Computed values

Calculations on YMnW2O8 (P1) with r2SCAN+U yield a calculated dE_g^dir/d ln V of 1.13 eV, a volume dependence of the magnetic moment, ∂ln m/∂ln V of 0.05 and a K of 87.8 GPa. Calculations on SnGe2O6 (C2/c) with r2SCAN meta-GGA yield a calculated dE_g^dir/d ln V of -4.60 eV and a K of 76.9 GPa. With r2SCAN meta-GGA, we obtain for GaHfF5 (C2/c) a calculated dE_g^dir/d ln V of -1.87 eV and a K of 8.6 GPa. Calculations on BaFe2(P2O7)2 (C2/c) with r2SCAN+U yield a calculated dE_g^dir/d ln V of -5.68 eV, a volume dependence of the magnetic moment, ∂ln m/∂ln V of -0.01 and a K of 61.1 GPa. Calculations on Ba2InGaO5 (Cmc21) with r2SCAN meta-GGA yield a calculated dE_g^dir/d ln V of -1.64 eV and a K of 80.1 GPa. With r2SCAN meta-GGA, we obtain for AlP (aluminium phosphide) (P42/mnm) a calculated dE_g^dir/d ln V of 2.31 eV and a K of 82.0 GPa. In experiments on AlP (F-43m), the bulk modulus is 95 GPa. With r2SCAN meta-GGA, we obtain for La2Mo3O12 (lanthanum(III) molybdate) (C2/c) a calculated dE_g^dir/d ln V of 0.55 eV and a K of 57.4 GPa. With r2SCAN+rVV10, we obtain for C10H7Br2NO2 (P-1) a calculated dE_g^dir/d ln V of 1.70 eV and a K of 11.8 GPa.